Te8 Ti1 W1 in P422, tetragonal, (100) slab, 19.3 Å film / GGA-PBEsol / surface energy 0.23 J/m²